Ge$_{3}$H, freestanding sheet by LDA -> theoretical E$_{g}$ 0.00 eV